First-principles data

Q: What does r2SCAN meta-GGA give for the (100) surface of Ru5Si3 (space group Pbam) (ending in half a plane of Ru over half a plane of Ru and Si)?
A: The work function is 4.45 eV.

Task: estimate the r2SCAN meta-GGA result for a (110)-oriented MoAl12 surface (space group Im-3, #204) (terminated by 2 Al, with 2 Al and 2 Al beneath).
Answer: work function 4.67 eV

Task: estimate the r2SCAN meta-GGA result for the (211) surface of Zr6AuBi (space group Pm-3) (ending in 2 Zr over Zr2AuBi).
Answer: work function 3.56 eV

Task: estimate the r2SCAN meta-GGA result for the (010) surface of Sc5SeS4 (space group Immm) (ending in Sc5SeS4 over Sc5SeS4).
Answer: work function 2.79 eV

Task: estimate the r2SCAN meta-GGA result for the (010) surface of TbPt2Si (space group Pnma) (ending in TbSi over Pt).
Answer: work function 3.08 eV

Q: What does r2SCAN meta-GGA give for the (10-1) surface of SrCa3Cu (space group P21/m) (ending in Ca over Ca and Sr)?
A: The work function is 2.69 eV.

Task: estimate the r2SCAN meta-GGA result for a (010)-oriented Fe3Ge4 surface (space group C2/m, #12) (Fe3Ge4-terminated, with Fe3Ge4 beneath).
Answer: work function 4.53 eV

Q: What does r²SCAN+rVV10 give for a (103)-oriented LaScSb surface (space group I4/mmm, #139) (Sc-terminated, with Sb beneath)?
A: The work function is 3.29 eV.

Task: estimate the r2SCAN meta-GGA result for the (110) surface of ZrTa2C (space group Cmmm) (ending in Zr over Ta).
Answer: work function 3.05 eV

Q: What does r²SCAN+rVV10 give for a (0001)-oriented HgIn4As4Se surface (space group R3m, #160) (terminated by a half-occupied layer of Hg, with As beneath)?
A: The work function is 4.60 eV.

Task: estimate the r2SCAN meta-GGA result for the (111) surface of La3Os2O10 (space group C2/m) (ending in half a plane of O over O, O, La, OsO, O and O).
Answer: work function 5.10 eV

Q: What does r2SCAN meta-GGA give for a (20-1)-oriented Cu2IrO5 surface (space group C2/c, #15) (terminated by 2 O, with O and Cu beneath)?
A: The work function is 6.87 eV.

Task: estimate the r2SCAN meta-GGA result for a (01-12)-oriented Ta2CoAl3 surface (space group R-3m, #166) (terminated by a half-occupied layer of Ta, with CoAl beneath).
Answer: work function 4.21 eV

Task: estimate the r²SCAN+rVV10 result for a (001)-oriented PbTe3 surface (space group P4/nmm, #129) (terminated by 2 Te, with Pb beneath).
Answer: work function 5.01 eV

Q: What does r2SCAN meta-GGA give for a (001)-oriented Zr2TiPd4As4 surface (space group Pm, #6) (As-terminated, with Pd, Pd, As and Ti beneath)?
A: The work function is 5.14 eV.

Q: What does r2SCAN meta-GGA give for the (10-2) surface of W17O47 (space group P2/m) (ending in O over O)?
A: The work function is 4.97 eV.

Q: What does r2SCAN meta-GGA give for a (010)-oriented MAB phase manganese aluminium boride surface (space group Cmmm, #65) (terminated by a half-occupied layer of Al, with Mn beneath)?
A: The work function is 3.99 eV.

Q: What does r2SCAN meta-GGA give for a (11-21)-oriented HfRuGe surface (space group P-62m, #189) (RuGe-terminated, with Hf beneath)?
A: The work function is 4.54 eV.

Q: What does r2SCAN meta-GGA give for a (111)-oriented Rh2MnAl surface (space group Fm-3m, #225) (terminated by a half-occupied layer of Mn, with Rh beneath)?
A: The work function is 4.05 eV.

Q: What does r2SCAN meta-GGA give for the (010) surface of TaNi3 (space group Pmmn) (ending in TaNi over 2 Ni)?
A: The work function is 3.79 eV.

Task: estimate the r2SCAN meta-GGA result for a (110)-oriented antiperovskite Y3SnC surface (terminated by a half-occupied layer of Y, with YSnC beneath).
Answer: work function 2.61 eV

Q: What does r2SCAN meta-GGA give for a (101)-oriented GdAg2Si2 surface (space group I4/mmm, #139) (Ag-terminated, with Si beneath)?
A: The work function is 4.55 eV.

Task: estimate the r2SCAN meta-GGA result for a (11-20)-oriented Mg13Ir3 surface (space group R-3c, #167) (terminated by a half-occupied layer of Mg, with 2 Mg beneath).
Answer: work function 3.30 eV

Q: What does r2SCAN meta-GGA give for a (311)-oriented Sr2NiO4 surface (space group Fd-3m, #227) (terminated by 3 O, with Ni beneath)?
A: The work function is 4.27 eV.

Task: estimate the r2SCAN meta-GGA result for a (311)-oriented VIrGe surface (space group F-43m, #216) (V-terminated, with Ge beneath).
Answer: work function 4.22 eV

Task: estimate the r2SCAN meta-GGA result for the (100) surface of DyZn12 (space group I4/mmm) (ending in half a plane of Zn over DyZn4).
Answer: work function 4.31 eV

Q: What does r2SCAN meta-GGA give for a (10-11)-oriented La3YAl8 surface (space group P3m1, #156) (terminated by a half-occupied layer of La, with 2 Al, Al, 2 Al, La and YAl beneath)?
A: The work function is 3.60 eV.

Task: estimate the r2SCAN meta-GGA result for a (201)-oriented Ce2Pt2Cd surface (space group P4/mbm, #127) (terminated by a half-occupied layer of Cd, with Ce beneath).
Answer: work function 2.93 eV

Q: What does r2SCAN meta-GGA give for a (10-10)-oriented Ni2In3 surface (space group P-3m1, #164) (NiIn-terminated, with NiIn beneath)?
A: The work function is 4.25 eV.

Task: estimate the r2SCAN meta-GGA result for a (10-12)-oriented CaZnSi surface (space group P6_3/mmc, #194) (ZnSi-terminated, with 2 Ca beneath).
Answer: work function 3.80 eV

Task: estimate the r2SCAN meta-GGA result for a (001)-oriented RuRh4Al5 surface (space group P4/mmm, #123) (Al-terminated, with Ru beneath).
Answer: work function 2.87 eV

Task: estimate the r2SCAN meta-GGA result for a (100)-oriented Pt2PdSn surface (space group P4/mmm, #123) (terminated by a half-occupied layer of PtPd, with PtSn beneath).
Answer: work function 4.83 eV